Simulation summary

(11-20)-oriented CsBr3 surface (R-3m), 9.6 Å film | HISS+SOC | E_vac − E_CBM: 3.9 eV